Calculated properties

A C atom (bonded to 3 H and C; C-C 1.52 Å) of intact adsorbed AlMe2(OiPr) on clean a-InGaZnO4 slab (coverage 0.86 per nm²) was studied in HSE06 ΔSCF on r2SCAN+rVV10 geometries (remark: its lab check passed, but had no case like this; one small patch, and a learned potential made the glass), where its carbon 1s ionisation energy referred to the adsorbate-free surface's vacuum level after calibration against a single measured line equals 290.06 eV.

Within scalar-relativistic r2SCAN, an isolated pair of neutral Ar and Y atoms (lowest electronic state found, relative to the separate atoms) (remark: not checked against measurements) is found to have an interaction energy ΔE_int at 2 Å of 3.751 eV, an interaction energy ΔE_int at 2.2 Å of 1.853 eV, an interaction energy ΔE_int at 2.4 Å of 0.912 eV, an interaction energy ΔE_int at 2.6 Å of 0.473 eV, an interaction energy ΔE_int at 2.8 Å of 0.265 eV and an interaction energy ΔE_int at 3 Å of 0.158 eV.

C–H bond scission of adsorbed CH to C* and H* on Cu(111) was studied in harmonic transition-state theory on r2SCAN+rVV10//rev-vdW-DF2 (remark: the same calculation in rev-vdW-DF2 missed its lab check on barriers), where its log₁₀ of the forward rate constant kf (s⁻¹) at 200 °C equals -5.0, its log₁₀ of the forward rate constant kf (s⁻¹) at 300 °C equals -1.9, its log₁₀ of the forward rate constant kf (s⁻¹) at 400 °C equals 0.4 and its log10 of the reverse rate constant in s⁻¹ at 300 °C, per site at unit coverages equals 7.5.

Within RPBE//r2SCAN+rVV10, the removal of one surface atom as MoCl(g) on initially unpassivated molybdenum (100) surface with chlorine adsorbed to an areal density of 20.2 atoms/nm² (0.79 nm² cell) (remark: not checked against measurements; a rebuilt layer, which a real surface needn't reach; an upper bound; its electronic state is in doubt) is found to have a minimum removal energy over the sites sampled, any ligands coming from the surface of 3.30 eV.

Within rev-vdW-DF2, an overlayer of NH on Si-terminated TiSi(210) (b < c < a setting) (0.97 nm² cell) (remark: not checked against measurements) is found to have an integral formation energy per adsorbate at 1.0 nm⁻², NH3(g)/H2(g) references of -0.94 eV, an integral formation energy per adsorbate at 4.1 nm⁻², NH3(g)/H2(g) references of -0.87 eV, an integral formation energy per adsorbate at 6.2 nm⁻², NH3(g)/H2(g) references of -0.73 eV, an integral formation energy per adsorbate at 8.2 nm⁻², NH3(g)/H2(g) references of -0.70 eV, an integral formation energy per adsorbate at 9.2 nm⁻², NH3(g)/H2(g) references of -0.63 eV and an integral formation energy per adsorbate at 10.3 nm⁻², NH3(g)/H2(g) references of -0.56 eV.

Within TASK on r2SCAN geometries, InGaZnO4:W (R3m, 11.1% substitution on the Zn site, [W] = 1.4×10²¹ cm⁻³) (crystal with Ga and Zn in separate layers, periodic array of neutral dopants, at the undoped r2SCAN lattice, site symmetry m, no spin-orbit coupling) (remark: not checked against measurements) is found to have a Fermi level position above the CBM (pristine host, same electron density, compensating jellium) of 1.813 eV.

Within a collision-limit estimate on PBE0-D3(BJ), the gas-phase reaction InMe3 → InMe2 + Me (remark: not checked against measurements) is found to have a log10 of an upper bound on the high-pressure rate constant in s⁻¹ at 200 °C of -10.1, a log10 of an upper bound on the high-pressure rate constant in s⁻¹ at 300 °C of -5.1 and a log10 of an upper bound on the high-pressure rate constant in s⁻¹ at 400 °C of -1.6.

The removal of one surface atom as SiBr4(g) on HBr-adsorbed Si(100) (θ = 5.1 HBr/nm², clean starting surface: p(2×2), buckled dimers) (1.18 nm² cell) was studied in HSE06//r2SCAN+rVV10 (remark: not checked against measurements; a rebuilt layer, which a real surface needn't reach; an upper bound), where its minimum removal energy over the sites sampled, any ligands coming from the surface equals 3.75 eV.

An O atom (in a molecule with no bond to the surface; bonded to H and C; donating an H bond to O) of intact adsorbed acetic acid on a-SiO2 (4.1 OH/nm²) (coverage 0.69 per nm²) was studied in HSE06 ΔSCF on r2SCAN+rVV10 geometries (remark: its lab check passed, but had no case like this; one small patch, and a learned potential made the glass; the surface is metastable, as it has a lower form), where its oxygen 1s ionisation energy referred to the adsorbate-free surface's vacuum level after calibration against a single measured line equals 539.70 eV and its binding energy offset of the oxygen 1s photoemission peak from the substrate's own peak equals 1.53 eV.

the gas-phase ion-pair formation e⁻ + RhMeF2 → RhF2⁻ + CH3⁺ + e⁻ was studied in ωB97M-V//ωB97X-D3(BJ) (remark: not checked against measurements), where its thermochemical threshold at 0 K equals 8.95 eV.

Within LAK, tetragonal ZrIn2 (space group I41/amd) (r2SCAN structure) is found to have a ballistic-limit conductance per cross-sectional area, current crossing the (001) plane of 0.250 ×10¹⁵ S/m², a ballistic-limit conductance per cross-sectional area, current crossing the (100) plane of 0.324 ×10¹⁵ S/m², a ballistic-limit conductance per cross-sectional area, current crossing the (110) plane of 0.328 ×10¹⁵ S/m², a ballistic-limit conductance per cross-sectional area, current crossing the (101) plane of 0.322 ×10¹⁵ S/m² and a ballistic-limit conductance per cross-sectional area, current crossing the (111) plane of 0.327 ×10¹⁵ S/m².

Within r2SCAN, a Zn atom (neighbours O at 1.91, 1.94 and 2.04 Å; nearest metal Ga at 3.01 Å; 1.86 Å from the defect) at an O vacancy (charge +1; the missing O was bonded to 1 In, 1 Ga and 1 Zn; nearest metals Ga at 1.8 Å, Zn at 1.9 Å, In at 2.4 Å, Zn at 3.3 Å and Zn at 3.4 Å) in a-InGaZnO (In:Ga:Zn = 2:1:2) (remark: not checked against measurements; a learned potential made the glass; the isotropic part lacks core polarization; this form is never the stable one in HSE06) is found to have a ⁶⁷Zn isotropic hf coupling of 193 MHz, a ⁶⁷Zn hyperfine coupling Axx (smallest-magnitude principal value) of 182 MHz, a ⁶⁷Zn hyperfine coupling Ayy (intermediate-magnitude principal value) of 185 MHz and a largest-magnitude principal value of the ⁶⁷Zn hyperfine tensor of 211 MHz.

Within HSE06 ΔSCF on r2SCAN geometries, a hydroxyl's O at interstitial H (charge +1) in amorphous In-Zn mixed oxide with a molar In-to-Zn ratio of 1:1 (remark: a learned potential made the glass; without the cell's charged background, about 0.2 eV higher per unit of positive charge; some sites aren't minima in HSE06; most sites include a lasting rearrangement of the glass) is found to have an O 1s ⟨ΔEb⟩ over 15 sites (zero at the mean O binding energy of the film without defects) of 1.52 eV, a lowest of 15 site-resolved oxygen 1s binding-energy shifts, with the oxygen mean in the defect-free film taken as zero of 0.64 eV, a maximum ΔEB(O 1s) over 15 sites, referenced to the mean for O in the defect-free film of 2.20 eV, an average O 1s binding energy of the 5 sites bonded to 2 In and 1 Zn minus the average for O in the defect-free film of 1.39 eV, a mean O 1s core-level binding-energy shift over the 4 sites bonded to 3 In (relative to the O mean in the defect-free film) of 1.62 eV and an average O 1s binding energy of the 3 sites bonded to 1 In and 2 Zn minus the average for O in the defect-free film of 1.81 eV.

Within r2SCAN molecular dynamics, the N knock-on in Si3N4 (β-Si3N4 structure, off the threefold axes, bonded to 3 Si, 182-atom cell at 0 K, kicked along [-0.03 -0.1 0.13 1], 60° from pointing at a bonded neighbour, on a line that passes 0.3 Å from the Si atom 3.4 Å ahead) (remark: not checked against measurements) is found to have a TDE for any surviving defect of 53.8 eV and a threshold displacement energy for Frenkel pair formation (not necessarily involving the struck atom) of 53.8 eV.

Within harmonic transition-state theory on r2SCAN+rVV10//rev-vdW-DF2, ring-opening reaction of cyclo[CCCHCH(O)CHCH]* to adsorbed CCHCH(O)CHCHC over Ru(10-15) (remark: the same calculation in rev-vdW-DF2 missed its lab check on barriers) is found to have a log₁₀ of the forward rate constant kf (s⁻¹) at 200 °C of 5.2, a log₁₀ of the forward rate constant kf (s⁻¹) at 300 °C of 6.6, a log₁₀ of the forward rate constant kf (s⁻¹) at 400 °C of 7.6 and a log10 kr (s⁻¹) for the reverse reaction at 300 °C of 4.9.

the ionizing collision of an electron with a free FCN molecule producing CF + N⁺ + 2e (parent molecule: cyanogen fluoride) was studied in B2GP-PLYP-D3(BJ)//ωB97X-D3(BJ) (remark: this method's mean absolute error is over its lab check's limit), where its thermochemical threshold at 0 K equals 21.72 eV.

Within RPBE//rev-vdW-DF2, the reaction Co(iPr-amd)* + O* → Co(CH3CH(CH2)NC(CH3)NCH(CH3)CH3)* + OH* on Co(0001) (iPr-amd: N,N'-diisopropylacetamidinate) is found to have an E_act vs. separately adsorbed reactants of 1.88 eV.

Within HSE06, wz-AlN:Ca,V with 33.3% Ca and 16.7% V as percentages of all cation sites (stress-free, one quasi-random Al24Ca16V8N48 cell, single domain) (remark: the same calculation in r2SCAN+rVV10 missed its lab check) is found to have a d33 of 10.5 pm/V, a d31 of -6.0 pm/V, a d15 of -5.9 pm/V and a thin-film piezoelectric coefficient d33,f along c, substrate-clamped of 5.64 pm/V.

Ordered Si-for-Ga substitution (1 per 8 Ga sites) in GaAs (space group F-43m) (neutral Ga7SiAs8 cell of symmetry F-43m, in tension along [111], other stresses relaxed) was studied in r2SCAN, where its ε_trans (⊥ load, ⊥ [1-10]) at ε_axial = +1% equals -0.3 %, its ε_trans (⊥ load, ⊥ [1-10]) at ε_axial = +2.5% equals -0.6 %, its ε_trans (⊥ load, ⊥ [1-10]) at ε_axial = +5% equals -1.1 %, its ε_trans (⊥ load, ⊥ [1-10]) at ε_axial = +7.5% equals -1.5 %, its ε_trans (⊥ load, ⊥ [1-10]) at ε_axial = +10% equals -1.8 % and its ε_trans (⊥ load, ⊥ [1-10]) at ε_axial = +12.5% equals -2.0 %.

A magnesium interstitial defect (Mg_{i}) in hexagonal WC (space group P-6m2) was studied in r2SCAN, where its Mg Bader charge equals 1.53 e, its magnetic moment on the Mg atom equals 0.0 μ_B, its Ω_rel equals 14.3 Å^3, its d_min(Mg-C) equals 1.87 Å and its d_min(Mg-W) equals 2.33 Å.

An O atom (bonded to 3 Ga; 3.82 Å from the defect) at interstitial H (charge -1; as H on metal; nearest metals Ga at 1.5 Å, Ga at 1.8 Å, Ga at 3.0 Å, Ga at 3.1 Å and Ga at 3.2 Å) in amorphous Ga-Zn mixed oxide with a molar Ga-to-Zn ratio of 5:1 was studied in r2SCAN (remark: such values missed their lab check; a learned potential made the glass; usually not the lowest form at this charge), where its ¹⁷O quadrupole coupling constant (C_Q) equals 4.43 MHz and its ηQ equals 0.29.

A C atom (in C6H16HfN2; bonded to 3 H and N; one of 2 alike) of the adsorbed product of the step O-H* + O-Hf(NEtMe)3* → (O)2Hf(NEtMe)2* + HNEtMe (earlier: Hf(NEtMe)4 binds at O-H and loses NEtMe as HNEtMe) on hydroxyl-covered hexagonal La2O3(0001) bearing 10.0 OH groups per square nanometer (coverage 0.83 per nm²) was studied in r2SCAN ΔSCF on r2SCAN+rVV10 geometries (remark: not checked against measurements; one of several forms of this termination; the surface is metastable, as it has a lower form; the product may have lower forms; a little less sure, as it converged slowly), where its C 1s BE shift with respect to C attached to 3 H and one N in gas-phase tetrakis(ethylmethylamino)hafnium equals -1.69 eV and its C 1s BE shift due to core-hole screening, relative to C coordinated by 3 H and N in gas-phase TEMAH equals -0.78 eV.

gas-phase silyl group transfer between SiHCl3 and SiH4 producing SiH3SiCl3 and H2 was studied in transition-state theory with Eckart tunneling on CCSD(T)//ωB97X-D3(BJ) (remark: not checked against measurements), where its common logarithm of the high-pressure limiting rate coefficient in cm³ molecule⁻¹ s⁻¹ at 100 °C equals -55.0, its common logarithm of the high-pressure limiting rate coefficient in cm³ molecule⁻¹ s⁻¹ at 200 °C equals -46.3, its common logarithm of the high-pressure limiting rate coefficient in cm³ molecule⁻¹ s⁻¹ at 300 °C equals -40.5 and its common logarithm of the high-pressure limiting rate coefficient in cm³ molecule⁻¹ s⁻¹ at 400 °C equals -36.4.

the gas-phase dissociation InF3(NCMe)⁻ (in loosely held pieces) → InF2(NCMe) + F⁻ (NCMe: acetonitrile) was studied in ωB97M-V//ωB97X-D3(BJ) (remark: not checked against measurements), where its fragmentation energy at 0 K equals 3.40 eV.

Within optB88-vdW//rev-vdW-DF2, CH2CHCCH adsorbed on Co/Si-terminated CoSi2(110) (remark: the same calculation in rev-vdW-DF2 missed its lab check on binding energies) is found to have a free energy of adsorption with harmonic vibrational contributions at 200 °C and 10 Pa of -1.25 eV, a free energy of adsorption with harmonic vibrational contributions at 300 °C and 10 Pa of -0.94 eV and a free energy of adsorption with harmonic vibrational contributions at 400 °C and 10 Pa of -0.64 eV.

the gas-phase dissociative electron attachment e⁻ + GeCl(OMe) → GeCl⁻ + OCH3 was studied in PBE0-D3(BJ)//ωB97X-D3(BJ) (remark: not checked against measurements), where its thermochemical threshold at 0 K equals 2.42 eV.

An In atom (neighbours O at 2.07, 2.10, 2.15 and 2.25 Å; nearest metal Zn at 2.95 Å; 1.9 Å from the defect) with the most spin in its sphere at an O vacancy (charge +1; the missing O was bonded to 2 In, 1 Ga and 1 Zn; nearest metals In at 1.9 Å, Zn at 2.2 Å, Ga at 2.3 Å, In at 2.8 Å and Zn at 3.7 Å) in a-InGaZnO (In:Ga:Zn = 2:1:3) was studied in HSE06 on r2SCAN geometries (remark: not checked against measurements; a learned potential made the glass; this method's Ga and In couplings were 30 to 70% too small in two measured radicals; the isotropic part lacks core polarization; this form is never the stable one in HSE06), where its ¹¹⁵In hyperfine tensor average (Axx + Ayy + Azz)/3 equals 2829 MHz, its smallest-magnitude eigenvalue of the In-115 hyperfine matrix equals 2738 MHz, its ¹¹⁵In hyperfine interaction along the principal axis of second-strongest coupling equals 2742 MHz and its ¹¹⁵In A-tensor principal value (largest by absolute value) equals 3007 MHz.

Within ωB97X-D3(BJ), gaseous PtO(OH)2 (name: dihydroxooxoplatinum) is found to have a Hirshfeld partial charge on platinum of 0.60 e, a Hirshfeld net atomic charge of the lone O substituent at the central Pt of -0.32 e and a net Hirshfeld charge per coordinated OH group of -0.14 e.

the gas-phase reaction Mo(NMe2)6 + H2O → Mo(NMe2)5(OH) + HNMe2 was studied in ωB97M(2)//PBE0-D3(BJ) (remark: not checked against measurements; the barrier from the reactants' complex may be much higher), where its enthalpy of activation, ΔH‡, at T = 298 K for a single step, with separated reactants as the zero of enthalpy equals 184.8 kJ mol⁻¹.

A Zn atom (bonded to 6 O; to 4 O without the defect; 3.99 Å from the defect) at an O vacancy (charge +2; the missing O was bonded to 3 Ga; nearest metals Ga at 1.7 Å, Ga at 1.9 Å, Zn at 3.1 Å, Zn at 3.3 Å and Ga at 3.4 Å) in a-InGaZnO (In:Ga:Zn = 1:3:2) was studied in r2SCAN (remark: not checked against measurements; a learned potential made the glass; includes a lasting rearrangement of the glass; without the cell's charged background, about 0.2 eV higher per unit of positive charge; with the core hole its sign may differ), where its initial-state contribution to the Zn 1s binding energy shift from the average over Zn atoms in the defect-free film equals 0.56 eV and its defect-induced initial-state shift in the Zn 1s binding energy of the same atom equals 0.01 eV.

a free-standing (110) film of 4 cation layers cut from tetragonal (P42/nmc) Hf0.5Zr0.5O2 (indexed on a 3.6 × 3.6 × 5.2 Å cell, Hf and Zr in alternate planes, with 2 × (O replaced by 2 F) on each face per 26 Å² cell) was studied in LDA on r2SCAN+rVV10 geometries (remark: not checked against measurements; the film left that phase as it relaxed, and what it became depends on the search), where its surface excess energy per unit area, averaged over the top and bottom surfaces and referenced to the crystal and free HF and H2O at 0 K equals -1.642 J/m^2, its energy with respect to the bulk monoclinic (P21/c) phase and isolated HF and H2O molecules at 0 K equals -587.4 meV per cation and its unsigned vacuum potential jump ΔV_vac between opposite faces equals 0.00 eV.

Within r2SCAN+SOC + Boltzmann transport with a constant relaxation time, MnP-type PdSi (space group Pnma) (r2SCAN structure, axes b < a < c) (remark: the same calculation in r2SCAN missed its lab check on Hall coefficients for a constant mean free path) is found to have a normal Hall coefficient at 295 K (low field along a, negative for n-type conduction) of 0.609 ×10⁻¹⁰ m³/C, an ordinary RH at 295 K (H ∥ b, low-field limit, negative if electron-like) of -3.00 ×10⁻¹⁰ m³/C, a RH (ordinary, B → 0, B ∥ c, T = 295 K, negative if electron-like) of 0.610 ×10⁻¹⁰ m³/C and an ordinary ⟨RH⟩ (295 K, B → 0, orientation average) of -0.593 ×10⁻¹⁰ m³/C.